DFT results

ωB97M-V//r2SCAN+rVV10 gives the etch step (*O)3Si(OH) + HF(g) + MeOH(g) → (*O)3SiF + CH3OH(g) + H2O(g) (HF replacing OH, with MeOH as the proton's relay) on SiO2(101) (α-cristobalite) with a surface hydroxyl density of 4.9 nm⁻² in the form of single silanols (1.63 nm² cell) (remark: r2SCAN+rVV10 missed its lab check on barriers) an activation energy from the adsorbed state of 0.97 eV, an E_TS relative to the separated reactants of -0.36 eV, a reverse barrier from the adsorbed products of 0.98 eV and an effective barrier including desorption, defined as the largest rise from any state to a later state of 1.03 eV. rev-vdW-DF2//r2SCAN+rVV10 gives the reaction AsH3(g) → AsH2* + H* (dissociative adsorption) at the two atoms of one dimer (bare Si and bare Si) on otherwise chlorine-terminated Si(001) 2x1 surface (2.36 nm² cell) (remark: r2SCAN+rVV10 missed its lab check on barriers) an activation energy from the adsorbed state of 0.52 eV, a TS energy vs. separated reactants of -0.53 eV and a barrier for the reverse reaction of 1.90 eV.